With r2SCAN+rVV10, we obtain for NbTlO3 (No. 99) a net magnetic moment of 0.00 μB/atom.